Computed values

ωB97X-D3(BJ) run on gaseous GaMe3(PMe3)⁺, doublet, cation of: trimethyl(trimethylphosphine)gallium finished: largest C–Ga–P bond angle = 110 °